DFT results

As2Co2TiV (No. 115) | r2SCAN meta-GGA | lowest optical-branch frequency at the BZ center (negative for an imaginary mode) 146.3 cm^-1
CuAl2-type AgIn2, ε_biax = -4.5% in the (110) plane, all other strains zero | r2SCAN meta-GGA | lowest optical-branch frequency at the BZ center (negative for an imaginary mode) 51.26 cm^-1
KBrF6 (potassium hexafluorobromate) (No. 166) | r2SCAN meta-GGA | lowest optical-branch frequency at the BZ center (negative for an imaginary mode) -36.13 cm^-1
M-YTaO4 (C2/c), at 1.5 GPa | DFT (PBEsol) | lowest optical-branch frequency at the BZ center (negative for an imaginary mode) 117.1 cm^-1